thermal ALD of CoSi on Co/Si-terminated CoSi(100) from Co2(CO)8, then SiH2Cl2 (doses: 10 Pa for 2 s then 100 Pa for 10 s, with 5 s purges) was studied in a mean-field microkinetic model on r²SCAN+rVV10//rev-vdW-DF2 (worse than guessing on published processes) (remark: this model missed its lab check; growth from the precursor alone may be false; the model has no sink for the precursor's carbon, so any that stays limits growth; some by-products' volatility is assumed; the slab's lower magnetic state isn't used; unlimited, CVD-like growth from an endless supply of gas, off the film's composition, with solid SiO2 favoured), where its net number of Co atoms deposited per unit area per cycle at 200 °C equals 5.0 atoms/nm² and its net number of Si atoms deposited per unit area per cycle at 200 °C equals 10 atoms/nm².

Within HSE06-D3(BJ)//r²SCAN+rVV10, the reaction O-H* + WOCl4 → O-WOCl3* + HCl on amorphous Al₂O₃ surface with an OH density of 7.2 nm⁻² (1.11 nm² surface unit cell) (remark: r2SCAN+rVV10 missed its lab check on barriers; a higher saddle may lie on the way; includes a surface proton's move; one patch of a glass that a learned potential made; other bonds change too; the slab has a lower form) is found to have a transition-state energy relative to the adsorbed state of 0.45 eV.

the reaction 3 Rh(C2H4)2Cp(g) + 4 SiH4(g) → Rh3Si4(s) + 3 CpH(g) + 6 C2H4(g) + 13/2 H2(g) was studied in ωB97M(2) with measured sublimation enthalpies and rev-vdW-DF2's formation energy of the solid (remark: the same calculation in ωB97M-V missed its lab check), where its reaction enthalpy ΔH at T = 298 K equals -4.23 eV.

Within HISS, hydrogen interstitial defect in amorphous In-Ga-Zn oxide of metal composition In:Ga:Zn = 4:1:1 (174-atom supercell, sample 4, EF at the CBM, referenced to ½H₂) (remark: a learned potential made the glass; the activation energy is too high, to judge by measurements) is found to have an E_form,min + E_mig (long-range), charge +1 of 0.29 eV.

An inhibitor layer of butyltrihydroxysilane (bound by Si(nBu)(OH)3 → SiC4H11O3* + ½ H2) on bare ruthenium(0001) (1.57 nm² surface unit cell) was studied in r²SCAN+rVV10 (remark: this method missed its lab check on layers' densities and losses), where its reaction energy per additional molecule on increasing the coverage from 0 to 0.6 nm⁻² equals -1.85 eV, its reaction energy per additional molecule on increasing the coverage from 0.6 to 1.3 nm⁻² equals -2.12 eV, its reaction energy per additional molecule on increasing the coverage from 1.3 to 1.9 nm⁻² equals -2.71 eV, its reaction energy per additional molecule on increasing the coverage from 1.9 to 2.5 nm⁻² equals -2.33 eV, its reaction energy per additional molecule on increasing the coverage from 2.5 to 3.2 nm⁻² equals -2.42 eV and its reaction energy per additional molecule on increasing the coverage from 3.2 to 3.8 nm⁻² equals -2.84 eV.

Within r2SCAN, interstitial H in rutile MgF2 in P42/mnm is found to have a QTAIM charge of the H atom with the defect in the +1 charge state of 0.73 e and a QTAIM charge of the H atom with the defect in the -1 charge state of -0.75 e.

the unimolecular decomposition LuI₃⁻ → I + LuI₂⁻ in vacuum was studied in ωB97M-V//ωB97X-D3(BJ) (remark: not checked against measurements), where its dissociation energy at 0 K equals 3.39 eV.

Within HISS, the molecular O₂ interstitial defect in a-InGaZnO₄ cooled at a rate of 3 K ps⁻¹ (mean over sites beside voids) (remark: a learned potential made the glass; not checked against measurements, and a related check on crystals missed) is found to have a transition level ε(2-/0) measured down from the CBM of 0.98 eV, a transition level ε(-/0) measured down from the CBM of 1.10 eV and a transition level ε(2-/-) measured down from the CBM of 0.86 eV.

Within ωB97M-V//ωB97X-D3(BJ), the gas-phase dissociative electron attachment e⁻ + SiMeI → SiI + CH3⁻ (remark: not checked against measurements) is found to have a thermochemical threshold Eth(0 K) of 3.05 eV.

H2O2 adsorbed on Si(100)-(2×1), with one Cl on each dimer atom (coverage 0.85 per nm², intact) was studied in r²SCAN+rVV10 (remark: not checked against measurements; at best metastable, as a reacted form is lower in r2SCAN+rVV10), where its E_ads (negative for stable adsorption) equals -0.26 eV.

The reaction InI* + F* + SiI4(g) → InI2* + SiFI3(g) at a top In atom (originally bonded to 3 O and 3 F) on fluorinated bixbyite In2O3(111), with 3.4 F per nm² (1.78 nm² cell) was studied in ωB97M-V//r²SCAN+rVV10 (remark: not checked against measurements; a state may be metastable), where its energy of reaction for ligand uptake equals -1.00 eV.

The reaction La* + 3 F* + HI(g) → La vacancy + LaF2I(g) + HF(g) at a top La atom (originally bonded to 9 F) on (0001) surface of LaF₃ (surface unit cell of 1.33 nm²) was studied in ωB97M-V//r²SCAN+rVV10 (remark: r2SCAN+rVV10 missed its lab check on which materials etch), where its overall reaction energy per removed atom equals 6.47 eV.